DFT results

- O vacancy with added S near the interface of HfO2/SiO2 on Si0.75Ge0.25(001) strained to Si, 0.1 Å into the amorphous SiO2 from interface 1, the upper (001) face of Si0.75Ge0.25 against SiO2: TASK (remark: one site in one model; one charge is only metastable; the defect moves or rebonds away from this site; includes a wider rearrangement of the stack; the same calculation in HSE06 missed its lab check) E(+2/+1) − E_V, with E_V of Si0.75Ge0.25 -0.42 eV, E(+2/0) − E_V, with E_V of Si0.75Ge0.25 -2.03 eV, E(+1/0) − E_V, with E_V of Si0.75Ge0.25 -3.63 eV
- H interstitial at the SiO2/Si0.75Ge0.25(110) interface (Si0.75Ge0.25 strained to Si), 0.2 Å into the Si0.75Ge0.25 from interface 1, bonded to 1 Si at charge +1, bonded to 1 Si at charge -1: TASK (remark: one site in one model; a metastable level in HSE06; its rebonding leaves an atom further out short of a bond; its depth differs with its charge; the same calculation in HSE06 missed its lab check) E(0/-1) − E_V, with E_V of Si0.75Ge0.25 0.14 eV
- a Si vacancy with added 2 H near the interface of pseudomorphic Si0.75Ge0.25 on Si(001), 3.4 Å into the Si0.75Ge0.25 from interface 1: HISS (remark: one site in one model; one charge is only metastable; the same calculation in HSE06 missed its lab check) E(-1/-2) − E_V, with E_V of Si0.75Ge0.25 1.39 eV